Simulation summary

bixbyite indium oxide in Ia-3, Ti dopant on an In site adjacent to a N dopant on an O site (Ti_In–N_O), q = +1, S = 1/2, 6-fold coordinated In site with a mean O–In distance of 2.19 Å, approximate C1 symmetry by r2SCAN on HSE06 geometries (remark: this charge is never the stable one) -> total spin population on the In atoms 0.00 electrons, total spin population on the N atoms 0.79 electrons, total spin population on the O atoms 0.24 electrons, total spin population on the Ti atoms -0.03 electrons